LaCeO3 (No. 156) / PBEsol+D3(BJ) / magnetization M: 0.2 μB/atom
Rb2K4Ni2O5 (No. 136) / PBE+U / magnetization M: 0.0 μB/atom
RuCoPtNi (No. 47) / DFT (PBE) (remark: doubtful) / magnetization M: 0.9 μB/atom
FePtNi6 (No. 123) / rSCAN / magnetization M: 0.9 μB/atom